DFT results

| compound | symmetry | system | theory | remark | result |
|---|---|---|---|---|---|
| Hf2(O2)(PO4)2 | Cmce, orthorhombic | - | r2SCAN | - | formation energy -2.8 eV/atom |
| Rb2Hf6Ti9C12O6 | P-31m, trigonal | - | r2SCAN | - | formation energy -1.6 eV/atom |
| MnFe2B3 | Cmcm, orthorhombic | - | r2SCAN | - | magnetic moment 1.0 μB/atom |
| Nb2CoAl3 | P63/mmc, hexagonal | - | r2SCAN | - | shear modulus 102 GPa; Young's modulus 253 GPa |
| Ba2Ti5HO9 | P4/mmm, tetragonal | - | r2SCAN | - | magnetic moment 0.0 μB/atom |
| Li3Ta8Os3Ir5Sn5Ge3 | Pmm2 | (011) surface | r2SCAN | may be polar | surface energy 2.3 J/m2 |
| Ti9Si5Te2 | P21/c | - | PBEsol | - | shear modulus 84 GPa; Young's modulus 208 GPa |
| Mg2BN2Br | P-6m2, hexagonal | - | r2SCAN | - | volume 16 Å³/atom |
| CsNi5Ge3 | P4/mmm, tetragonal | - | r2SCAN+rVV10 | - | formation energy -0.2 eV/atom |
| ordered Mg0.5Zn0.5O | I41/amd, tetragonal | - | r2SCAN+rVV10 | - | shear modulus 104 GPa; Young's modulus 262 GPa |
| InGa2Te3 | C2/m, monoclinic | - | r2SCAN+rVV10 | - | calculated band gap 1.2 eV |
| Ni2Zn3Si (100) surface | Fd-3m, cubic | - | r2SCAN | on the Ni2Zn side of (100), next to Ni and Zn | energy of H2O's fragments side by side in r2SCAN -0.81 eV |
| Y4Bi4AuRhSn6O28 | P2, monoclinic | - | r2SCANh | - | calculated band gap 1.4 eV |
| Hg5In2S8 | I-4m2 | - | HSE06 | - | calculated band gap 1.4 eV |
| Co3AlSi4 | R-3m, rhombohedral | - | r2SCAN | - | root-mean-square Fermi velocity 5.11 10⁵ m/s; plasma frequency along a 5.11 eV; plasma frequency along b 5.11 eV; plasma frequency along c 2.59 eV |
| Na4Pt5H2 | P4/mnc, tetragonal | - | r2SCAN+rVV10 | - | density 10.36 g/cm³; energy above competing phases 233 meV/atom; cohesive energy 3.76 eV/atom; states at Fermi level 0.21 per eV per atom |